Computed values

We ran PBEsol on Sc$_3$CoPt$_2$ [#123] (at 4 GPa) and found that its mean density of states in a window of roughly ±0.2 eV centred on E$_F$ is 0.607 states/eV per atom and its degree of spin polarisation around E$_F$ is -5.60 %. When ordered Mg$_{0.5}$Zn$_{0.5}$HfPt$_2$ [#166] is calculated with rev-vdW-DF2, the mean density of states in a window of roughly ±0.2 eV centred on E$_F$ is 0.495 states/eV per atom. When Nb$_3$WMo$_4$ [#123] is calculated with PBEsol, the mean density of states in a window of roughly ±0.2 eV centred on E$_F$ is 0.524 states/eV per atom, the G$_{VRH}$ is 98.53 GPa, the VRH Young's modulus is 261.0 GPa, the elastic modulus C$_{11}$ is 434.3 GPa, the elastic modulus C$_{12}$ is 161.1 GPa and the elastic modulus C$_{13}$ is 153.4 GPa. We ran SCAN on WMn$_2$Ge [#123] and found that its mean density of states in a window of roughly ±0.2 eV centred on E$_F$ is 0.282 states/eV per atom and its average v$_F$ is 4.450 10⁵ m/s. We ran HSE06 on TiWPt$_2$Al$_4$ [#25] and found that its mean density of states in a window of roughly ±0.2 eV centred on E$_F$ is 0.300 states/eV per atom. We ran N12 on Pt2AuCu2Pd3 [C2/m] (+3.6% uniaxial strain along [010]) and found that its mean density of states in a window of roughly ±0.2 eV centred on E$_F$ is 0.776 states/eV per atom. We ran HSE06 on Rh$_3$ReAs$_4$ [#6] and found that its mean density of states in a window of roughly ±0.2 eV centred on E$_F$ is 0.393 states/eV per atom. We ran LDA on TaW$_2$Re$_4$ [#107] and found that its mean density of states in a window of roughly ±0.2 eV centred on E$_F$ is 0.821 states/eV per atom. We ran r2SCAN on ScTa$_6$Nb$_2$ [#164] (+2% uniaxial strain along [11-20]) and found that its mean density of states in a window of roughly ±0.2 eV centred on E$_F$ is 1.130 states/eV per atom, its ΔE vs. the undeformed cell is 2.739 meV per atom and its tension-positive uniaxial stress is 2.651 GPa. When Hf$_3$VCo$_4$ [#123] (-1% biaxial strain in the (001) plane) is calculated with HISS, the mean density of states in a window of roughly ±0.2 eV centred on E$_F$ is 0.232 states/eV per atom, the degree of spin polarisation around E$_F$ is 67.74 % and the largest single-site spin moment (m$_{max}$) is 1.691 μB. We ran TPSS on TiSiP [P4/nmm] (+1.5% uniaxial strain along [110]) and found that its mean density of states in a window of roughly ±0.2 eV centred on E$_F$ is 0.364 states/eV per atom. When NiAg [Pmma] is calculated with PBEsol+SOC, the mean density of states in a window of roughly ±0.2 eV centred on E$_F$ is 1.371 states/eV per atom, the largest single-site spin moment (m$_{max}$) is 0.248 μB and the max. abs. orbital moment on a single atom is 0.033 μB. We ran r2SCAN+SOC on TaMo [Fd-3m] and found that its mean density of states in a window of roughly ±0.2 eV centred on E$_F$ is 0.715 states/eV per atom. When MoNi$_3$ [#59] is calculated with HSEsol, the mean density of states in a window of roughly ±0.2 eV centred on E$_F$ is 0.445 states/eV per atom. We ran WC+SOC on rammelsbergite (nickel diarsenide) [#58] (+2.25% biaxial strain in the (001) plane) and found that its mean density of states in a window of roughly ±0.2 eV centred on E$_F$ is 0.426 states/eV per atom. When AgSn$_2$Sb [#166] (-0.5% biaxial strain in the (0001) plane) is calculated with vdW-DF3-opt2, the mean density of states in a window of roughly ±0.2 eV centred on E$_F$ is 0.425 states/eV per atom and the average v$_F$ is 9.501 10⁵ m/s.